DFT results

Pt₃Ti(SO₄)₄ in P1 by DFT-r2SCAN -> max. atomic moment 1.31 Bohr magnetons, μ_0M_s 0.00 T